According to hybrid DFT (HSE06), the (100) surface of Sr2Ti2As2OF2 (I4/mmm) (8.0 Å film) (remark: doubtful: this k-mesh is coarse for a metal) has an electron affinity of 2.38 eV.
At the r2SCAN+SOC level, Lu3Sc3Al2N (Fmm2) shows a mean density of states in a window of roughly ±0.4 eV centred on EF of 0.794 states/eV per atom and an enthalpy of mixing ΔH_mix from the Fm-3m end members Sc6Al2N and Lu6Al2N of 5.787 meV/atom.
According to hybrid DFT (HSE06), orthorhombic ordered Ta0.5Nb2.5GaN (Amm2) has a volume per atom of 14.3 Å^3/atom.
At the MACE-MPA-0 (machine-learned potential) level, tetragonal Al2CuNi2Pt (P4mm) shows a formation energy from the elements of -0.44 eV per atom.